crystal; space group; theory; remark; B/G; longitudinal sound velocity [km/s]; shear sound velocity [km/s]; average sound velocity [km/s]; θ_Debye [K]; minimum lattice thermal conductivity [W/m-K]
Ni3TiSe2S2; Cmm2, no. 35; DFT-r2SCAN; -; 1.68; 3.80; 2.19; 2.43; 268; 0.63
YTi2Ir2; I4/mmm, no. 139; DFT-r2SCAN; metallic, and in good metals electrons carry most of the heat; 4.27; 4.56; 1.93; 2.18; 242; 0.65
FeRu6Al5; Immm, no. 71; DFT-r2SCAN; metallic, and in good metals electrons carry most of the heat; 1.79; 6.85; 3.88; 4.32; 544; 1.5
CaCo6As4; P-6m2, no. 187; DFT-r2SCAN; metallic, and in good metals electrons carry most of the heat; 1.62; 5.57; 3.24; 3.60; 452; 1.2